## amorphous InGaZnO_x (In/Ga/Zn molar ratio 2/1/2), O atom (bonded to 3 In and 1 Zn; 3.82 Å from the defect) at an O vacancy (charge 0; the missing O was bonded to 3 In and 1 Zn; nearest metals In at 1.7 Å, Zn at 1.8 Å, In at 2.1 Å, In at 2.6 Å and Zn at 3.5 Å)
r²SCAN results
remark: not checked against measurements; a learned potential made the glass; with the core hole its sign may differ
initial-state contribution to the O 1s binding energy shift from the average over O atoms in the defect-free film: 0.52 eV
initial-state oxygen 1s core-electron binding energy minus that of the same atom without the defect: 0.09 eV

## wurtzite AlN (P63mc), P on N's site, net spin 1 μB at charge +3 and 0 μB at charge +2
DD-r2SCAN results
remark: the same atoms are lower as another defect; such values missed their lab check
vertical emission energy for radiative electron capture at charge state +3: 4.96 eV
vertical photoionisation energy for hole release from charge state +3: 1.68 eV

## Os adatom on Au(111)
PBEsol results
remark: the same calculation in r2SCAN+rVV10 missed its lab check on metal adatoms
adatom adsorption energy E_ads (gas-phase atom as zero, negative if bound): -4.051 eV

## the reaction cyclo[CH(SiI2)CHCHCHCH]* → cyclo[CH(SiI)CHCHCHCH]* + I* on Ni/Si-terminated NiSi(010) (axes b < a < c)
harmonic transition-state theory on optB88-vdW//rev-vdW-DF2 results
remark: the same calculation in rev-vdW-DF2 missed its lab check on barriers
log10(k_rev/s⁻¹) at 300 °C, per site at unit coverages: 9.1

## CoCp(CO)2 adsorbed on fluorinated rutile SnO2(110), with 4.7 terminal F and 4.7 bridging F per nm², adsorbed as the whole molecule, 0.78 per square nanometre
r2SCAN+rVV10 results
remark: the gap nearly closes, so it's sensitive to the cell and method
dispersion component of the adsorption energy from the nonlocal correlation functional: -0.42 eV

## amorphous InGaZnO_x (In/Ga/Zn molar ratio 10/1/1), O atom (bonded to 3 In and 1 Zn; 2.83 Å from the defect) at an O vacancy holding one H (charge +1; as H on metal; the missing O was bonded to 3 In and 1 Ga; nearest metals Ga at 1.8 Å, In at 2.2 Å, In at 2.5 Å, In at 2.8 Å and In at 3.6 Å)
HSE06 on r2SCAN geometries results
remark: such values missed their lab check; a learned potential made the glass; the structure isn't a minimum in HSE06
¹⁷O quadrupolar coupling constant C_Q: 3.80 MHz

## diamond cubic Si, C–C defect pair (C_Si–C_Si), net magnetization 1 μB (q = -1), 0 μB (q = -2)
DD-r2SCAN results
remark: the pair isn't bound at some charges; such values missed their lab check
PL FWHM (0 K, hole capture, initial charge -2): 0.12 eV

## amorphous In-Ga-Zn oxide (In:Ga:Zn = 3:2:1), O atom (bonded to 1 In and 2 Ga; 2.64 Å from the defect) at an O vacancy holding one H (charge +1; as H on metal; the missing O was bonded to 1 In, 2 Ga and 1 Zn; nearest metals Ga at 1.8 Å, In at 2.0 Å, Ga at 2.6 Å, Zn at 3.1 Å and Ga at 3.2 Å)
r²SCAN results
remark: such values missed their lab check; a learned potential made the glass
¹⁷O quadrupolar coupling constant C_Q: 3.91 MHz
electric field gradient asymmetry parameter: 0.85

## gas-phase dissociative ionization e⁻ + Pt(CO)3(CNMe) → Pt(CO)2(CNMe) + CO⁺ + 2 e⁻, CNMe: methyl isocyanide
B2GP-PLYP-D3(BJ)//ωB97X-D3(BJ) results
remark: not checked against measurements
0 K thermochemical threshold energy: 14.75 eV

## isolated Pt adatom at the A step of stepped Ti(0001) (square microfacet)
transition-state theory on PBEsol results
remark: the same calculation in r2SCAN+rVV10 missed its lab check on barriers
Γ_edge per path for hops along the step foot at 25 °C: 3.2e+06 s⁻¹
Γ_edge per path for hops along the step foot at 100 °C: 4.7e+07 s⁻¹
Γ_edge per path for hops along the step foot at 250 °C: 1e+09 s⁻¹
Γ_edge per path for hops along the step foot at 400 °C: 5.6e+09 s⁻¹

## silanol-terminated SiO2(101) in the α-cristobalite structure, αOH = 4.9 OH/nm² (single silanols only), reaction O-VCl3* + H2O + H2O → O-VCl2(OH)* + HCl + H2O (co-reactant's ligand exchange; following O-H* + VCl4 → O-VCl3* + HCl; the grafted V is bonded to one O and one OH of the surface), cell cross-section 1.63 nm² parallel to the surface
transition-state theory on rev-vdW-DF2//r2SCAN+rVV10 results
remark: r2SCAN+rVV10 missed its lab check on barriers; the products lie above the transition state
log10 of the rate constant in s⁻¹ from the adsorbed state at 100 °C: 3.7
log10 of the rate constant in s⁻¹ from the adsorbed state at 200 °C: 5.4
log10 of the rate constant in s⁻¹ from the adsorbed state at 300 °C: 6.6
log10 of the rate constant in s⁻¹ from the adsorbed state at 400 °C: 7.4

## Al-site Mo near the a-Al2O3/a-InGa3Zn2O8 interface, within a-InGa3Zn2O8, 0.0 Å beyond interface 1, first shell of 5 O
HSE06 results
remark: one site in one model; this method missed its lab check
isotropic 95Mo hyperfine parameter at the most spin-polarized atom in charge state +1: 71.0 MHz

## β-Si3N4(0001) with surface densities of 6.0 nm⁻² for NH2 and 6.0 nm⁻² for NH, gain peak (mostly the Mo-N stretch of N bonded to Mo and Si) in the infrared difference spectrum (after less before, reacting groups only, field normal to the surface, 20 cm-1 line width) of the step N-H* + MoCl5 → N-MoCl4* + HCl, cell covering 1.5 square nanometres
r2SCAN+rVV10 results
remark: not checked against measurements; other bonds also changed, which the equation doesn't show; the product may have lower forms
increase in IIR per cell, reported as one line of the same peak amplitude: 160 km/mol

## layered hexagonal (held flat) GaN with Mg on 8.33% of the cation sites and Si on 8.33% of the cation sites, clamped to the wurtzite phase's (0001) plane at -2% biaxial strain, one quasi-random Ga40Mg4Si4N48 cell
r2SCAN+rVV10 results
N effective coordination number: 3.1
average bond distance of N to its bonded neighbors: 1.817 Å

## amorphous InGaZnO_x (In/Ga/Zn molar ratio 4/1/1), O atom (bonded to 4 In at 2.05 to 2.39 Å), quenched, defect-free, sample ID 7
LAK on r2SCAN geometries results
remark: such values missed their lab check; a learned potential made the glass
¹⁷O quadrupolar coupling constant C_Q: 1.91 MHz

## free-standing InSe monolayer with an Si adatom
r2SCAN+rVV10 + SOC results
remark: the same atoms are lower as another defect; such values missed their lab check
(+/0) defect level above the top of the valence band: 1.11 eV
(+/0) defect level below the bottom of the conduction band: 0.93 eV
vacuum-aligned ε(+1/0): -5.13 eV
(0/−) defect level above the top of the valence band: 1.75 eV
(0/−) defect level below the bottom of the conduction band: 0.29 eV
vacuum-aligned ε(0/-1): -4.49 eV

## interstitial H near the interface of HfO2 on Si(001), 0.5 Å into the Si from interface 2, the lower (001) face of Si against HfO2, bonded to 1 O at charge +1, bonded to 2 Hf at charge -1
HSE06 results
remark: one site in one model; shallow levels aren't counted; its depth differs with its charge
preferred charge state for a Fermi level at the Si valence-band edge: 1 e
charge state of lowest formation energy at the Si conduction band minimum: -1 e

## Ir(CH2CHCH2)(CO)3 on the (211) surface of iridium precovered with 7.7 CO species per nm², 1.82 nm² of surface per periodic cell
optB88-vdW//rev-vdW-DF2 results
remark: the same calculation in rev-vdW-DF2 missed its lab check on clean surfaces; an adsorbed state may be short-lived; it may split as it lands
adsorption energy ΔE_ads (exothermic negative): -2.53 eV
adsorption energy difference from the bare surface (positive if weaker): 1.30 eV

## GaN (P63mc), Co on Ga's site at the perfect basal screw dislocation, Burgers vector 1/3⟨11-20⟩, line along ⟨11-20⟩, core structure: shuffle set, in the middle of a six-membered ring, one defect per 12.7 Å of line
HSE06 on r2SCAN geometries results
remark: not checked against measurements
stable q (core site, EF − EV = Eg/2): -1 e
stable q (bulk site, EF − EV = Eg/2): -1 e
(+1/0) transition level above the bulk valence band maximum for the defect at the dislocation core: 0.68 eV
(0/-1) transition level above the bulk valence band maximum for the defect at the dislocation core: 1.30 eV
(+1/0) transition level above the bulk valence band maximum for the defect in bulk material: 0.08 eV
(0/-1) transition level above the bulk valence band maximum for the defect in bulk material: 1.48 eV

## gallium zinc oxide (amorphous, 5 Ga per 1 Zn), Ga atom (bonded to 4 O; 3.06 Å from the defect) at interstitial H (charge -1; as H on metal; nearest metals Ga at 1.5 Å, Ga at 2.4 Å, Ga at 2.6 Å, Ga at 3.0 Å and Ga at 3.1 Å)
LAK on r2SCAN geometries results
remark: such values missed their lab check; a learned potential made the glass; usually not the lowest form at this charge
⁷¹Ga C_Q: -18.6 MHz

## bulk GaN (P63mc) in which lead occupies 2.78% of the gallium positions (impurity density 1.2×10²¹ cm⁻³), neutral dopants on a regular lattice, r2SCAN cell of the dopant-free crystal, SOC off
LAK on r2SCAN geometries results
remark: not checked against measurements
magnetic moment per dopant atom: 1 μB
local magnetic moment of Pb: 0.22 μB
spin moment on the atoms adjacent to Pb: 0.62 μB

## CH2C(O)CHC(C)O(a) → CH2C(O)CHCO(a) + C(a) on the rhodium (100) surface
optB88-vdW//rev-vdW-DF2 results
remark: the same calculation in rev-vdW-DF2 missed its lab check
forward barrier Ea,fwd, referenced to the adsorbed reactant: 0.95 eV

## bare zinc-blende ZnS(110), recoil ejection of Zn from the surface, PKA: Zn with 3 Zn–S bonds to the surface, depth from topmost atom: 0.56 Å, direction: outward normal, cell: 1.22 nm², temperature: 0 K
PBEsol on r2SCAN geometries results
remark: not checked against measurements
energy required to fully detach neutral Zn without re-optimisation of any atomic positions: 5.36 eV

## aqueous-phase hydrolysis of the Ti-O linkage by H3O⁺ in the Ti(OH)3-OTi(OH)3 cluster representing TiO2, 1 extra explicit H2O, etchant concentration 1 mol/L, hydrolytic mechanism
ωB97M-V/C-PCM//B3LYP-D4 results
remark: this method missed its lab check; includes the metal's uptake of water; the metal may hold too few waters; with so few waters the separated reactants lie too high, so the etchant seems too reactive; forms with a further bridge, which can be much lower, were left out
Gibbs free energy of association of the separated reactants into the reactant complex at 25 °C: -40.7 kJ/mol
Gibbs energy of activation Δ‡G from separated reactants (titanium–oxygen bond cleavage, T = 25 °C): 22.9 kJ/mol
G(product complex) − G(separated reactants) at 25 °C: 27.5 kJ/mol

## α-Al2O3 (R-3c), F on O's site next to Ge on Al's site, charge -1, spin 1/2, about C1 symmetry, nucleus: O with 4 Al at 1.87 to 1.99 Å, 2.86 Å from the atom with the most spin
HSE06 results
remark: this charge is never the stable one
¹⁷O HFC principal value Aii (lowest in magnitude): -37.5 MHz
principal component of A(¹⁷O) with the second-largest magnitude: -37.5 MHz
¹⁷O HFC principal value Aii (greatest in magnitude): -49.8 MHz
core spin-polarisation contribution to A_iso(¹⁷O): 2.52 MHz

## Ge–N bond scission by H3PO4(aq) in the GeF3-NHGe(OH)3 cluster model of an oxidized Ge nitride surface, 3 additional explicit H₂O, etchant at 1 mol L⁻¹, associative reaction path
ωB97M-V/C-PCM//B3LYP-D4 results
remark: this method missed its lab check; the change with temperature is unreliable
per-bond log10 TST rate (rate in s⁻¹) for 1 M etchant at T = 80 °C: 3.3
per-bond log10 TST rate (rate in s⁻¹) for 1 M etchant at T = 160 °C: 5.0

## INT3 of Zr-O bond cleavage in the Zr(OH)F2-OZr(OH)3 cluster model of ZrO2 by H3PO4 in aqueous solution, 3 further explicit waters, etchant at 1 mol/L, a path on which the metal first binds the new group; at this point: with the bond whole and a new group other than water on the metal
B3LYP-D4/C-PCM results
d(Zr–O) for the bond to the leaving group: 2.158 Å

## amorphous InGaZnO4 with 6.9 OH per nm², C atom (in C2H7O3Sn; bonded to 3 H and O; one of 2 alike) of the adsorbed product of the step O-Sn(OMe)3* + H2O → O-Sn(OH)(OMe)2* + MeOH (earlier: Sn(OMe)4 monomer binds at O-H and loses OMe as MeOH), coverage 0.86 per nm²
PBEsol ΔSCF on r2SCAN+rVV10 geometries results
remark: not checked against measurements; one small patch, and a learned potential made the glass; the surface is metastable, as it has a lower form; the product may have lower forms
core-level C 1s binding-energy shift (relative to C bonded to 3 H and O in gaseous Sn(OMe)4): -1.21 eV

## a free-standing (010) film of 10 cation layers cut from β (C2/m) Ga2O3, indexed on a 12.2 × 3.0 × 5.8 Å cell, in-plane lattice relaxed, with areas as cut, bare
r2SCAN+rVV10 results
remark: not checked against measurements
effective coordination number (ECoN) of cation layer 1, counted from the surface (average of the two surfaces): 4.3
effective coordination number (ECoN) of cation layer 2, counted from the surface (average of the two surfaces): 4.5
effective coordination number (ECoN) of cation layer 3, counted from the surface (average of the two surfaces): 4.8
effective coordination number (ECoN) of cation layer 4, counted from the surface (average of the two surfaces): 4.9
effective coordination number (ECoN) of cation layer 5, counted from the surface (average of the two surfaces): 4.9

## InSb-I, Pd at the In position (Pd_In)
HSE06 results
remark: this charge state isn't settled
minimum Pd–Sb interatomic distance in charge state -1: 2.59 Å
off-center displacement of Pd (charge state -1): 0.03 Å

## gaseous Rh(MeCp)(C2H4)2, name: bis(ethylene)(methylcyclopentadienyl)rhodium
binary-encounter-Bethe (BEB) theory on G0W0 levels//ωB97X-D3(BJ) results
remark: not checked against measurements
total EI cross section (8 eV): 0.185 Å²
total EI cross section (10 eV): 1.52 Å²
total EI cross section (12 eV): 3.55 Å²
total EI cross section (15 eV): 7.50 Å²
total EI cross section (20 eV): 14.9 Å²
total EI cross section (30 eV): 25.4 Å²

## F-43m BAs containing 5.7×10²⁰ cm⁻³ of Si_As defects (1.56% of As sites), neutral dopants on a regular lattice, r2SCAN cell of the dopant-free crystal, SOC off
LAK on r2SCAN geometries results
remark: the same calculation in HSE06 missed its lab check
calculated host band gap change from the same number of free holes alone (jellium countercharge, no dopant atoms): 0.009 eV
conductivity effective mass of the undoped host with an equal hole concentration in jellium: 0.338 m0
bare plasma frequency ωp of the pristine host at equal hole density in a uniform neutralising background: 1.53 eV